{"compound": "non-crystalline SiO2 carrying 4.1 OH per nm² of surface", "system": "F atom (in a molecule with no bond to the surface; bonded to Si; accepting an H bond from O) of intact adsorbed SiMe3F, coverage 0.69 per nm²", "method": "HSE06 ΔSCF on r2SCAN+rVV10 geometries", "remark": "not checked against measurements; one small patch, and a learned potential made the glass; the surface is metastable, as it has a lower form", "core-level F 1s binding-energy shift (relative to F bonded to Si in gaseous SiMe3F) [eV]": -0.18}
{"compound": "pristine (110) facet of rutile-type SnO2", "system": "F atom (in F5Mo; bonded to Mo, and to Sn of the surface) of reacted MoF6 (split into F5Mo (on O and Sn) and F (on Sn)), coverage 0.78 per nm²", "method": "HSE06 ΔSCF on r2SCAN+rVV10 geometries", "remark": "not checked against measurements; other products may be lower; less sure, as electrons probably drifted into a level that the hole pulls down", "core-level F 1s binding-energy shift (relative to F bonded to Mo in gaseous MoF6) [eV]": -1.09}
{"compound": "4H-silicon carbide", "space_group": "No. 186", "system": "fluorine–aluminum defect pair (FC–AlSi), 4H polytype, charge 0, on the C site with 4 Si at 1.89 Å and the Si site with 4 C at 1.89 to 1.90 Å, atom: F with 1 Si at 1.70 Å and 1 Al at 1.85 Å, part of the defect", "method": "PBEsol ΔSCF on r2SCAN geometries", "remark": "such values missed their lab check, which had only other elements", "core-level F 1s binding-energy shift (relative to F on C's site at charge +1) [eV]": -0.49}
{"compound": "adsorbate-free Pd (111) facet", "system": "F atom (in F5W; bonded to W; F-W 1.89 Å; one of 4 alike) of the adsorbed product of the step WF6 → WF5* + F*, coverage 0.95 per nm²", "method": "PBEsol ΔSCF on r2SCAN+rVV10 geometries", "remark": "not checked against measurements; the product may have lower forms", "core-level F 1s binding-energy shift (relative to F bonded to W in gaseous WF6, after adding the adsorbate-free surface's work function) [eV]": -4.26}
{"compound": "Si(100)-(2×1):H with H–Si–Si–H dimers", "system": "F atom (bonded to Ta; F-Ta 1.84 Å) of intact adsorbed TaF5, coverage 0.85 per nm²", "method": "HSE06 ΔSCF on r2SCAN+rVV10 geometries", "remark": "not checked against measurements", "core-level F 1s binding-energy shift (relative to F bonded to Ta in gaseous TaF5, a mean over 5 such atoms) [eV]": -1.64}
{"compound": "beta-Ga2O3 (010) (clean surface)", "system": "F atom (bonded to 2 Ga of the surface) of reacted MoF6 (split into F4Mo (on Ga and O) and 2 × F (on Ga)), coverage 0.73 per nm²", "method": "PBEsol ΔSCF on r2SCAN+rVV10 geometries", "remark": "not checked against measurements; the surface is metastable, as it has a lower form; other products may be lower", "core-level F 1s binding-energy shift (relative to F bonded to Mo in gaseous MoF6) [eV]": -1.90}